InAl3P3As (space group C2), neutral Al vacancy (next to 1 As and 3 P), 48-atom cell | DD-PBE0 | calculated max. energy gap near EF: 0.781 eV | calculated HOMO-LUMO gap: 0.781 eV | net spin magnetic moment per cell: 1 Bohr magnetons | largest single-site spin moment (m_max): 0.182 Bohr magnetons
Mg₂SSe (space group I-42d) | rVV10 | calculated max. energy gap near EF: 2.764 eV | calculated HOMO-LUMO gap: 2.764 eV
Mg₄O₈SiSn (space group P3m1), neutral vacancy on the O sublattice (site 4 of 4), simulation box of 42 atoms | DD-PBE0 | calculated max. energy gap near EF: 4.768 eV | calculated HOMO-LUMO gap: 4.768 eV
GaAl5N4P2 (space group Cm) | SCAN+rVV10 | calculated max. energy gap near EF: 0.647 eV | calculated HOMO-LUMO gap: 0.647 eV